Computed values

crystal	symmetry	theory	result
In₃AgPd₂YLa₂	Amm2	DFT-r2SCAN	La 5d projected DOS at the Fermi level (states/eV per La atom) 0.77; La 4f projected DOS at the Fermi level (states/eV per La atom) 0.094; Y 4d projected DOS at the Fermi level (states/eV per Y atom) 0.70; Pd 4d projected DOS at the Fermi level (states/eV per Pd atom) 0.13; Ag 4d projected DOS at the Fermi level (states/eV per Ag atom) 0.053; In 5s projected DOS at the Fermi level (states/eV per In atom) 0.033
Ta₆MnC₃S₆	C2/m	DFT-r2SCAN	Mn 3d projected DOS at the Fermi level (states/eV per Mn atom) 0.14; Ta 5d projected DOS at the Fermi level (states/eV per Ta atom) 0.44; C 2p projected DOS at the Fermi level (states/eV per C atom) 0.060; S 3p projected DOS at the Fermi level (states/eV per S atom) 0.13
Ag₅Ir₂La₄	P2/m	DFT-r2SCAN	La 5d projected DOS at the Fermi level (states/eV per La atom) 0.66; La 4f projected DOS at the Fermi level (states/eV per La atom) 0.056; Ir 5d projected DOS at the Fermi level (states/eV per Ir atom) 0.21; Ag 4d projected DOS at the Fermi level (states/eV per Ag atom) 0.030
AlGaPt₄	Cmcm	DFT-r2SCAN	Pt 5d projected DOS at the Fermi level (states/eV per Pt atom) 0.36; Ga 4s projected DOS at the Fermi level (states/eV per Ga atom) 0.084; Ga 4p projected DOS at the Fermi level (states/eV per Ga atom) 0.20; Al 3p projected DOS at the Fermi level (states/eV per Al atom) 0.17
Ti5Au	Cmmm	DFT-r2SCAN	Ti 3d projected DOS at the Fermi level (states/eV per Ti atom) 0.55; Au 5d projected DOS at the Fermi level (states/eV per Au atom) 0.070
YSc2Se4	P2/m	DFT-r2SCAN	Y 4d projected DOS at the Fermi level (states/eV per Y atom) 0.48; Sc 3d projected DOS at the Fermi level (states/eV per Sc atom) 0.66; Se 4p projected DOS at the Fermi level (states/eV per Se atom) 0.043
TaZrAs	I4/mmm	DFT-r2SCAN	Zr 4d projected DOS at the Fermi level (states/eV per Zr atom) 0.68; Ta 5d projected DOS at the Fermi level (states/eV per Ta atom) 0.48; As 4s projected DOS at the Fermi level (states/eV per As atom) 0.012; As 4p projected DOS at the Fermi level (states/eV per As atom) 0.078
NiSrGe₃	I4mm	DFT-r2SCAN	Sr 4d projected DOS at the Fermi level (states/eV per Sr atom) 0.16; Ni 3d projected DOS at the Fermi level (states/eV per Ni atom) 0.41; Ge 4s projected DOS at the Fermi level (states/eV per Ge atom) 0.046; Ge 4p projected DOS at the Fermi level (states/eV per Ge atom) 0.30